r²SCAN run on C15 erbium dialuminide, (110)-oriented surface finished: workfunction = 4.00 eV
r²SCAN run on orthorhombic Zn16Be16Te31Se (Imm2, orthorhombic), (211)-oriented surface finished: E_surf = 0.54 J m⁻²
r2SCAN+rVV10 run on tetragonal AuInTe2 (I-42d, tetragonal) finished: heat of formation = -0.25 eV per atom
HSE06, as a correction to r2SCAN run on hexagonal LiTaO2 (P63/mmc, hexagonal), (11-20)-oriented surface finished: HSE06 depth of the valence band maximum below the vacuum level = 3.71 eV, E_vac − EC (HSE06) = 0.99 eV
the study of doping limits (r2SCAN+rVV10, against HSE06's band edges) run on tetragonal CaSn4Te5 (I4/mmm, tetragonal) finished: depth of the n-type pinning level below the bottom of the conduction band = 0.43 eV, p-type doping limit above the VBM = -0.76 eV
r²SCAN run on tetragonal ZrFe2Si2 (I4/mmm, tetragonal), ISPIN = 1 finished: mass per unit volume = 6.34 g cm⁻³, cohesion energy = 5.35 eV per atom, total density of states (TDOS) at EF = 0.517 per eV per atom
r²SCAN run on Pr2Sn3Bi (Cmmm), (151) surface finished: E_surf = 0.76 J m⁻²
r2SCAN+DMFT at 600 K with J = 0.95 eV and a fixed double counting, paramagnetic run on rhombohedral Mn3CoSi4 (R3, rhombohedral), j: 0.95, double counting: fixed, kelvin: 600 finished: PM-state E_gap (DMFT) = 0.0 eV, maximum instantaneous local moment along a single axis (DMFT) = 2.00 Bohr magnetons
r²SCAN run on orthorhombic Fe5B2 (Cmmm, orthorhombic), Co_i (remark: with one B atom pushed out of its site, with the framework broken) finished: binding energy for single-Co insertion = -3.83 eV
r²SCAN run on hexagonal Nb2SiC (P63/mmc, hexagonal), (10-10)-oriented surface finished: E_surf = 1.98 J m⁻²
r2SCAN+rVV10 run on monoclinic Ag2HgSiTe2Se2 (C2, monoclinic) finished: modulus of rigidity (G) = 12 GPa, modulus of elasticity = 32 GPa
r²SCAN run on monoclinic Ti4GeSi3 (P21/m, monoclinic), Pt in dilute solid solution finished: Pt solution energy E_sol = -0.08 eV, solution energy of Pt at the solubility limit = 1.54 eV, ΔV per Pt atom = 4.7 Å3
r²SCAN run on orthorhombic Cu3Mo2O9 (Pnma, orthorhombic), (101)-oriented surface finished: E_surf = 0.35 J m⁻²
r2SCAN+rVV10 run on monoclinic Cu2CdSiTeS3 (Cm, monoclinic) finished: heat of formation = -0.50 eV per atom
HSE run on monoclinic GeIr2O6 (C2/m, monoclinic) finished: calculated energy band gap = 1.56 eV
G0W0@r2SCAN, before the exciton run on calcium-ferrite-type CaGa2O4 (Pnma) finished: calculated QP gap Eg (G₀W₀, no e–h interaction) = 5.70 eV